Ba2Ge2S3Se3 (space group C2/m) by rev-vdW-DF2 => mean distance d_avg of the 6 nearest atoms from the Ba site 3.202 Å